ωB97X-D3(BJ) gives gaseous RuF(CO)4 (name: tetracarbonylfluororuthenium) a ZPVE of 0.949 eV.
HISS predicts that oxygen vacancy with incorporated hydrogen near the interface of amorphous SiO2 on amorphous InGaZnO4, model 2 (0.5 Å into the amorphous InGaZnO4 from interface 2) (remark: one site in one model; shallow levels aren't counted; the passivant doesn't stay bonded at the defect; includes a wider rearrangement of the stack) has a stable defect charge at EF − EV = 0, with EV that of a-InGaZnO4 of 3 e and a stable defect charge for the Fermi level at the bottom of the conduction band of amorphous InGaZnO4 of 1 e.